First-principles data

At the r²SCAN+D4 level, C3H3PN2 [Cm] shows a density of 1.34 g/cm³ and an energy above competing phases of 506 meV/atom.
At the r²SCAN level, MgFe2As2 [P2/c] shows a density of 5.34 g/cm³, a cohesive energy of 3.60 eV/atom and a states at Fermi level of 0.292 per eV per atom.